{"formula": "TlSc(SO4)2", "sg": "C2/m", "xc": "DFT-r2SCAN", "energy above hull [meV/atom]": 0.0, "cohesive energy [eV/atom]": 4.91, "density [g/cm³]": 3.91, "formation energy with spin-orbit coupling [eV/atom]": -1.994}
{"formula": "NpB₆", "sg": "Pm3̄m, No. 221", "xc": "DFT-r2SCAN", "states at Fermi level with spin-orbit coupling [per eV per atom]": 0.23}
{"formula": "Sr3CaAg2", "sg": "C2/m", "xc": "DFT-r2SCAN", "formation energy [eV/atom]": -0.19}
{"formula": "PtAu₂Sn₂Bi₂", "sg": "C2/m, No. 12", "case": "119Sn Mössbauer spectroscopy", "xc": "DFT-r2SCAN", "isomer shift against CaSnO3 or SnO2 (Sn) [mm/s]": 2.29, "quadrupole splitting (Sn) [mm/s]": -1.49, "field gradient Vzz (Sn) [×10²¹ V/m²]": 16.8, "field gradient's asymmetry (Sn)": 0.65}
{"formula": "CuCd₂GaTe₄", "sg": "I4̄2m, No. 121", "xc": "r²SCAN+rVV10 shifted to the HSE06 gap", "refractive index at 589 nm (across c)": 3.50, "refractive index at 589 nm (along c)": 3.39}
{"formula": "ZrCo₄Au", "sg": "F4̄3m, No. 216", "case": "197Au Mössbauer spectroscopy", "xc": "DFT-r2SCAN", "quadrupole splitting (Au) [mm/s]": 0.00}
{"formula": "Am₂O₂Se", "sg": "P3̄m1, No. 164", "xc": "DFT-r2SCAN", "mean interband ε2 from 800 to 2500 nm": 8.2}
{"formula": "LaMgAg2", "sg": "Amm2", "xc": "DFT-r2SCAN", "interband ε2 (0.5 eV)": 68, "interband ε2 (0.75 eV)": 45, "interband ε2 (1 eV)": 35, "interband ε2 (1.25 eV)": 32, "interband ε2 (1.5 eV)": 21, "interband ε2 (2 eV)": 12}
{"formula": "Sr₃Pd₃Si", "sg": "C2/m, No. 12", "xc": "DFT-r2SCAN", "resistivity times mean free path along worst axis [×10⁻¹⁶ Ω m²]": 62.3}
{"formula": "VMnRuPt", "sg": "Pmmm", "xc": "DFT-r2SCAN", "reflectance (450 nm) [%]": 66, "reflectance (550 nm) [%]": 60, "reflectance (633 nm) [%]": 59, "reflectance (650 nm) [%]": 59}
{"formula": "RaZnAm₂O₅", "sg": "I4/mcm, No. 140", "xc": "DFT-HSE06", "calculated band gap [eV]": 2.62}
{"formula": "BaGaSi", "sg": "P63/mmc", "xc": "DFT-r2SCAN", "field gradient Vzz (Ga) [×10²¹ V/m²]": 0.98, "field gradient's asymmetry (Ga)": 0.00, "quadrupole coupling size (Ga) [MHz]": 4.05, "highest NQR line (Ga) [MHz]": 2.02, "field gradient Vzz (Si) [×10²¹ V/m²]": -1.70, "field gradient's asymmetry (Si)": 0.00}
{"formula": "LaMg2Au4In", "sg": "R-3m", "xc": "DFT-r2SCAN", "states at the Fermi level per eV per atom of its element (La 5d)": 1.11, "states at the Fermi level per eV per atom of its element (La 4f)": 0.087, "states at the Fermi level per eV per atom of its element (Au 5d)": 0.070, "states at the Fermi level per eV per atom of its element (In 5s)": 0.092, "states at the Fermi level per eV per atom of its element (In 5p)": 0.64}
{"formula": "La₂HfIn₉", "sg": "P4/mmm, No. 123", "xc": "DFT-r2SCAN", "states at the Fermi level per eV per atom of its element (La 5d)": 0.49, "states at the Fermi level per eV per atom of its element (La 4f)": 0.11, "states at the Fermi level per eV per atom of its element (Hf 5d)": 0.74, "states at the Fermi level per eV per atom of its element (In 5s)": 0.074, "states at the Fermi level per eV per atom of its element (In 5p)": 0.23}
{"formula": "Sr₄BiSe₂", "sg": "Cmcm, No. 63", "xc": "r²SCAN+rVV10", "formation energy [eV/atom]": -1.72}
{"formula": "CsYInTe₃", "sg": "P2₁/m, No. 11", "xc": "r²SCAN+rVV10", "mean Bader charge (Cs) [e]": 0.78, "mean Bader charge (Y) [e]": 1.85, "mean Bader charge (In) [e]": 0.50, "mean Bader charge (Te) [e]": -1.04}
{"formula": "Pt₃CuAl", "sg": "Cmcm, No. 63", "xc": "DFT-r2SCAN", "mean Bader basin volume (Pt) [Å³]": 18.5, "mean Bader basin volume (Cu) [Å³]": 10.1, "mean Bader basin volume (Al) [Å³]": 4.8}
{"formula": "Hf₂IrCu", "sg": "P4/mmm, No. 123", "xc": "DFT-r2SCAN", "electrons per atom (filled shells, Hf 5d)": 3.1, "band centre from the Fermi level (filled shells, Hf 5d) [eV]": -2.91, "electrons per atom (filled shells, Ir 5d)": 7.9, "band centre from the Fermi level (filled shells, Ir 5d) [eV]": -3.72, "electrons per atom (filled shells, Cu 3d)": 9.7, "band centre from the Fermi level (filled shells, Cu 3d) [eV]": -3.40}
{"formula": "Ca3Ag4Ge4", "sg": "Immm", "xc": "DFT-r2SCAN", "shear modulus [GPa]": 38.0, "Young's modulus [GPa]": 96.1, "Poisson ratio": 0.26, "density [g/cm³]": 6.07, "hydrostatic bulk modulus [GPa]": 68.1, "universal anisotropy index": 0.06}
{"formula": "Ca₃SnF₂", "sg": "Cmcm, No. 63", "xc": "DFT-r2SCAN", "electron mass (along c) [m_e]": 0.25, "electron mass (along a) [m_e]": 1.7, "electron mass (along b) [m_e]": 7.2}
{"formula": "Cs₃(SeO₄)₂", "sg": "C2, No. 5", "xc": "DFT-r2SCAN", "electron density of states mass [m_e]": 19, "effective density of conduction states at 300 K [per cm³]": 2.1e+21, "distance to the next conduction band of its spin [eV]": 3.68, "distance to the conduction bottom of the other spin [eV]": 3.62, "hole mass [m_e]": 20, "hole density of states mass [m_e]": 10}
{"formula": "Y₆C₃S₂", "sg": "C2/m, No. 12", "xc": "DFT-r2SCAN", "resistivity times mean free path along worst axis [×10⁻¹⁶ Ω m²]": 47.2, "spin polarisation of current [%]": 11}
{"formula": "NaZnCrCl₆", "sg": "P3̄1c, No. 163", "xc": "r²SCAN+U", "field gradient Vzz (Na) [×10²¹ V/m²]": -0.26, "field gradient's asymmetry (Na)": 0.00, "quadrupole coupling size (Na) [MHz]": 0.653, "highest NQR line (Na) [MHz]": 0.327, "field gradient Vzz (Zn) [×10²¹ V/m²]": 0.52, "field gradient's asymmetry (Zn)": 0.01}
{"formula": "SrCa2RhO5", "sg": "Immm", "xc": "DFT-r2SCAN", "mean Bader charge (Sr) [e]": 1.62, "mean Bader charge (Ca) [e]": 1.55, "mean Bader charge (Rh) [e]": 1.60, "mean Bader charge (O) [e]": -1.26}
{"formula": "HfTiCuZn", "sg": "F4̄3m, No. 216", "xc": "DFT-r2SCAN", "states at Fermi level with spin-orbit coupling [per eV per atom]": 0.68, "cohesive energy with spin-orbit coupling [eV/atom]": 4.16}
{"formula": "K₂HfWO₆", "sg": "Fm3̄m, No. 225", "xc": "DFT-r2SCAN", "nearest neighbours (W–O) [Å]": 1.93, "nearest neighbours (Hf–O) [Å]": 2.09, "nearest neighbours (K–O) [Å]": 2.84}
{"formula": "Cs₂RbRh₃F₁₂", "sg": "R3̄m, No. 166", "xc": "DFT-r2SCAN", "mean Bader basin volume (Cs) [Å³]": 37.1, "mean Bader basin volume (Rb) [Å³]": 24.5, "mean Bader basin volume (Rh) [Å³]": 12.1, "mean Bader basin volume (F) [Å³]": 14.5}
{"formula": "BaIr₂As₂", "sg": "C2/c, No. 15", "xc": "DFT-r2SCAN", "interband ε2 (3 eV)": 11, "interband ε2 (5 eV)": 8.1}
{"formula": "Y₆Mg₅Ga", "sg": "Cmmm, No. 65", "xc": "DFT-r2SCAN", "elastic constant (C44) [GPa]": 49.7, "elastic constant (C55) [GPa]": 48.3, "elastic constant (C66) [GPa]": 15.3}
{"formula": "Y₂NiB₄O₁₀", "sg": "P2₁/c, No. 14", "xc": "r²SCAN+U", "elastic constant (C46) [GPa]": 1.2}
{"formula": "Na3CrTi2S6", "sg": "C2/m", "xc": "DFT-r2SCAN", "mean Bader basin volume (Na) [Å³]": 8.8, "mean Bader basin volume (Cr) [Å³]": 9.7, "mean Bader basin volume (Ti) [Å³]": 9.7, "mean Bader basin volume (S) [Å³]": 27.0}
{"formula": "AgAl₂O(BO₃)₂", "sg": "C2, No. 5", "xc": "DFT-r2SCAN", "gap slope with pressure [meV/GPa]": 27.2, "calculated gap slope with log volume [eV]": -2.70, "calculated least direct gap slope with log volume [eV]": -2.00, "log moment slope with log volume": 0.10, "hydrostatic bulk modulus [GPa]": 99.4}